{"formula": "orthorhombic B2LuOs", "sg": "Pnma, orthorhombic", "xc": "DFT-r2SCAN", "mean Bader charge (Lu) [e]": 1.65, "mean Bader charge (Os) [e]": -0.58, "mean Bader charge (B) [e]": -0.54}
{"formula": "orthorhombic CCo2SnY", "sg": "Cmcm, orthorhombic", "xc": "DFT-r2SCAN", "mean Bader charge (Y) [e]": 1.84, "mean Bader charge (Co) [e]": -0.20, "mean Bader charge (Sn) [e]": -0.20, "mean Bader charge (C) [e]": -1.24}
{"formula": "hexagonal CuGeU", "sg": "P-6m2, hexagonal", "xc": "DFT-r2SCAN", "mean Bader charge (U) [e]": 1.51, "mean Bader charge (Cu) [e]": -0.52, "mean Bader charge (Ge) [e]": -0.99}
{"formula": "orthorhombic C3Ca3Cl2", "sg": "Cmcm, orthorhombic", "xc": "DFT-r2SCAN", "mean Bader charge (Ca) [e]": 1.51, "mean Bader charge (C) [e]": -0.95, "mean Bader charge (Cl) [e]": -0.84}
{"formula": "monoclinic Br8Mn2Pt", "sg": "C2/m, monoclinic", "xc": "r2SCAN+U+rVV10", "mean Bader charge (Mn) [e]": 1.31, "mean Bader charge (Pt) [e]": 0.63, "mean Bader charge (Br) [e]": -0.41}
{"formula": "Sr2CaIn2Bi4", "sg": "C2/m", "xc": "r2SCAN+rVV10", "mean Bader charge (Sr) [e]": 1.40, "mean Bader charge (Ca) [e]": 1.37, "mean Bader charge (In) [e]": 0.11, "mean Bader charge (Bi) [e]": -1.10}
{"formula": "MgRh4Si6", "sg": "I-42m", "xc": "DFT-r2SCAN", "mean Bader charge (Mg) [e]": 1.64, "mean Bader charge (Rh) [e]": -1.38, "mean Bader charge (Si) [e]": 0.65}
{"formula": "triclinic C20H10F2N2O2", "sg": "P-1, triclinic", "xc": "r2SCAN+rVV10", "mean Bader charge (C) [e]": 0.26, "mean Bader charge (H) [e]": 0.11, "mean Bader charge (O) [e]": -1.18, "mean Bader charge (N) [e]": -1.28, "mean Bader charge (F) [e]": -0.69}
{"formula": "monoclinic Cr2O12Se4Zn", "sg": "Pc, monoclinic", "xc": "r2SCAN+U", "mean Bader charge (Zn) [e]": 1.41, "mean Bader charge (Cr) [e]": 1.94, "mean Bader charge (Se) [e]": 2.12, "mean Bader charge (O) [e]": -1.15}
{"formula": "triclinic C8H9NO2S", "sg": "P-1, triclinic", "xc": "r2SCAN+rVV10", "mean Bader charge (C) [e]": 0.20, "mean Bader charge (H) [e]": 0.23, "mean Bader charge (O) [e]": -1.29, "mean Bader charge (N) [e]": -1.24, "mean Bader charge (S) [e]": 0.11}
{"formula": "LiLa2Ir4Ge3", "sg": "P-4m2", "xc": "DFT-r2SCAN", "mean Bader charge (Li) [e]": 0.84, "mean Bader charge (La) [e]": 1.62, "mean Bader charge (Ir) [e]": -1.16, "mean Bader charge (Ge) [e]": 0.18}
{"formula": "MoAl5", "sg": "R-3c", "xc": "DFT-r2SCAN", "mean Bader charge (Mo) [e]": -1.96, "mean Bader charge (Al) [e]": 0.39}
{"formula": "orthorhombic AuY6Zn5", "sg": "Cmmm, orthorhombic", "xc": "DFT-r2SCAN", "mean Bader charge (Y) [e]": 1.53, "mean Bader charge (Au) [e]": -2.12, "mean Bader charge (Zn) [e]": -1.42}
{"formula": "cubic CeN", "sg": "Fm-3m, cubic", "xc": "DFT-r2SCAN", "mean Bader charge (Ce) [e]": 1.76, "mean Bader charge (N) [e]": -1.76}
{"formula": "cubic AsBaRh", "sg": "P213, cubic", "xc": "r2SCAN+rVV10", "mean Bader charge (Ba) [e]": 1.25, "mean Bader charge (Rh) [e]": -0.67, "mean Bader charge (As) [e]": -0.58}
{"formula": "monoclinic CoNi3Pd", "sg": "P21/m, monoclinic", "xc": "DFT-r2SCAN", "mean Bader charge (Co) [e]": 0.22, "mean Bader charge (Ni) [e]": 0.02, "mean Bader charge (Pd) [e]": -0.29}
{"formula": "hexagonal Pd2Sn", "sg": "P63/mmc, hexagonal", "xc": "DFT-r2SCAN", "mean Bader charge (Pd) [e]": -0.38, "mean Bader charge (Sn) [e]": 0.77}
{"formula": "triclinic C28H28N2O8", "sg": "P-1, triclinic", "xc": "r2SCAN+rVV10", "mean Bader charge (C) [e]": 0.33, "mean Bader charge (H) [e]": 0.12, "mean Bader charge (O) [e]": -1.23, "mean Bader charge (N) [e]": -1.31}
{"formula": "tetragonal F8Ga2KRb", "sg": "I-4, tetragonal", "xc": "DFT-r2SCAN", "mean Bader charge (Rb) [e]": 0.93, "mean Bader charge (K) [e]": 0.92, "mean Bader charge (Ga) [e]": 2.14, "mean Bader charge (F) [e]": -0.77}
{"formula": "orthorhombic AgAuN2Sr4", "sg": "Amm2, orthorhombic", "xc": "DFT-r2SCAN", "mean Bader charge (Sr) [e]": 1.38, "mean Bader charge (Ag) [e]": -0.67, "mean Bader charge (Au) [e]": -0.95, "mean Bader charge (N) [e]": -1.94}
{"formula": "tetragonal Ag2Al2Ba", "sg": "P4/nmm, tetragonal", "xc": "DFT-r2SCAN", "mean Bader charge (Ba) [e]": 1.24, "mean Bader charge (Ag) [e]": -1.33, "mean Bader charge (Al) [e]": 0.71}
{"formula": "orthorhombic NbTi3", "sg": "Amm2, orthorhombic", "xc": "DFT-r2SCAN", "mean Bader charge (Ti) [e]": 0.22, "mean Bader charge (Nb) [e]": -0.66}
{"formula": "double perovskite IrLa2NiO6", "xc": "r2SCAN+U", "mean Bader charge (La) [e]": 2.16, "mean Bader charge (Ni) [e]": 1.34, "mean Bader charge (Ir) [e]": 1.68, "mean Bader charge (O) [e]": -1.22}
{"formula": "ErIr2Si2", "sg": "I4/mmm", "xc": "DFT-r2SCAN", "mean Bader charge (Er) [e]": 1.73, "mean Bader charge (Ir) [e]": -1.66, "mean Bader charge (Si) [e]": 0.80}
{"formula": "tetragonal MoO6Pd2", "sg": "P42/mnm, tetragonal", "xc": "DFT-r2SCAN", "mean Bader charge (Pd) [e]": 1.43, "mean Bader charge (Mo) [e]": 2.72, "mean Bader charge (O) [e]": -0.93}
{"formula": "tetragonal LaPdPt2", "sg": "P4/mmm, tetragonal", "xc": "DFT-r2SCAN", "mean Bader charge (La) [e]": 1.55, "mean Bader charge (Pd) [e]": -0.27, "mean Bader charge (Pt) [e]": -0.64}
{"formula": "Cs4SrU3O12", "sg": "Im-3m", "xc": "DFT-r2SCAN", "mean Bader charge (Cs) [e]": 0.84, "mean Bader charge (Sr) [e]": 1.67, "mean Bader charge (U) [e]": 2.97, "mean Bader charge (O) [e]": -1.16}
{"formula": "trigonal Eu2LuS3", "sg": "P-3m1, trigonal", "xc": "DFT-r2SCAN", "mean Bader charge (Eu) [e]": 1.40, "mean Bader charge (Lu) [e]": 1.83, "mean Bader charge (S) [e]": -1.54}
{"formula": "tetragonal PdPt2Rh9", "sg": "P4/mmm, tetragonal", "xc": "DFT-r2SCAN", "mean Bader charge (Rh) [e]": 0.07, "mean Bader charge (Pd) [e]": -0.08, "mean Bader charge (Pt) [e]": -0.30}
{"formula": "tetragonal F2PoRa2", "sg": "I4/mmm, tetragonal", "xc": "r2SCAN+rVV10", "mean Bader charge (Ra) [e]": 1.58, "mean Bader charge (Po) [e]": -1.39, "mean Bader charge (F) [e]": -0.88}
{"formula": "hexagonal CaIn3Y5", "sg": "P63/mcm, hexagonal", "xc": "DFT-r2SCAN", "mean Bader charge (Ca) [e]": 1.19, "mean Bader charge (Y) [e]": 1.24, "mean Bader charge (In) [e]": -2.46}
{"formula": "cubic Fr2H6Pt", "sg": "Fm-3m, cubic", "xc": "DFT-r2SCAN", "mean Bader charge (Fr) [e]": 0.84, "mean Bader charge (Pt) [e]": 0.11, "mean Bader charge (H) [e]": -0.30}